compound & symmetry & system & theory & remark & result \\
\hline
tetragonal Fe4Ta7Si2C7 & I4mm & - & r2SCAN & the magnetic order is undecided & magnetic moment 0.0 μB/atom \\
Y2FeAl3 & R-3m & - & r2SCAN & - & formation energy -0.4 eV/atom \\
cubic ZnNi2Sc & Fm-3m & (111) facet, no spin & r2SCAN & - & surface energy 1.8 J/m2 \\
NaYO2 & C2/c & - & PBE & - & calculated least direct gap 4.21 eV \\